DFT results

DFT (r2SCAN) run on Sr₃Sc₄O₉(011̄2) (R3), another cut finished: E_surf = 1.04 J m-2